rhombohedral SrCaIr3Rh (R3m) / PET-MAD-S 1.6 (machine-learned potential) / bulk modulus B_0 146 GPa
triclinic In3Ga4AsSb6 (P1), neutral Vac_{In} (site 2 of 3), 28-atom supercell, elemental reference states / PBEsol (remark: doubtful) / ΔE_f 2.15 eV